Compound  Space group  System  Method  Remark  Result
zircon-type ZrSiO4  I4_1/amd  interstitial nitrogen diffusion, q=-3  r2SCAN  -  E_mig for 3D diffusion 1.59 eV
rutile SnO2  P4_2/mnm  tin-vacancy-assisted migration of tin-site hafnium, q=-4  HSE06  r2SCAN's barrier changed by -0.36 eV from the smaller supercell to the larger, so it may not be converged in the cell's size  ΔE_m ([0 0 1] direction) 3.46 eV; highest saddle-point energy for solute jumps 2.73 eV
Al2O3  C2/m  Cl migration by the interstitial mechanism, θ-phase, charge -1  HSE06  -  ΔE_m ([0 1 0] direction) 0.46 eV
3C-SiC  -  interstitial zirconium diffusion, q=+2  r2SCAN  If the spin changes on the way, to 2 unpaired electrons, the barrier in r2SCAN could be as low as 1.84 eV; this method missed its lab check  barrier to long-range migration in 3D 1.96 eV
orthorhombic Si2N2O  Cmc2_1  interstitial nickel diffusion, q=+1, unpaired electrons: 1  r2SCAN  -  ΔE_m ([0 0 1] direction) 0.18 eV; upper bound on the migration barrier in the (1 0 0) plane 2.64 eV
garnet Y3Al5O12  Ia-3d  interstitial carbon diffusion, q=+4  r2SCAN  -  E_mig for 3D diffusion 2.13 eV
wurtzite ZnO  P6_3mc  interstitial calcium diffusion, q=+2  HSE06  In r2SCAN a form with the displaced host atom further from the guest, or the host further rearranged, lies up to 0.3 eV below the lowest compact form  (0 0 1) in-plane migration barrier 0.48 eV
RbLiMo3O10  Pnma  Li migration by the vacancy mechanism, charge: 1, path: the easiest  HSE06 on a learned potential's paths  -  activation energy for migration 1.22 eV
zinc-blende GaSb  -  interstitial zinc diffusion, q=0  RPA+ on HSE06's orbitals  At the lowest form or the saddle a carrier is only weakly bound, and spreads over much of the supercell; HSE06's own value at that k-point differs by 0.36 eV from that with the cell's usual sampling, so the defect's levels disperse or its state differs; The program warned of gap_may_close  barrier to long-range migration in 3D 1.52 eV
InP  F-43m  Fe migration by the interstitial mechanism, zinc-blende, charge +2, unpaired electrons: 4  r2SCAN  -  E_mig for 3D diffusion 0.91 eV
zinc-blende ZnSe  F-43m  interstitial phosphorus diffusion, q=-1  HSE06  -  E_mig for 3D diffusion 0.79 eV
rhombohedral YOF  -  interstitial boron diffusion, q=+3  r2SCAN  In r2SCAN a form with the displaced host atom further from the guest, or the host further rearranged, lies up to 0.2 eV below the lowest compact form; In r2SCAN the search met a form with two or more host atoms on other elements' sites, 1.2 eV under the path's top; this method missed its lab check  activation energy for migration in the (0 0 1) plane 1.03 eV
GaAs  -  Ni migration by the interstitial mechanism, zinc-blende, charge 0  HSE06  -  barrier to long-range migration in 3D 0.43 eV
bixbyite Y2O3  -  interstitial boron diffusion, q=+3  HSE06  this method missed its lab check  barrier to long-range migration in 3D 2.29 eV
HfO2  -  Li migration by the interstitial mechanism, polar orthorhombic, charge +1  r2SCAN  this method missed its lab check  barrier height for migration in the [0 0 1] direction 1.15 eV
bulk 2H-WSe2  -  interstitial copper diffusion, q=+1  CCSD(T) embedded in RPA+  this method missed its lab check  activation energy for migration in the (0 0 1) plane 0.51 eV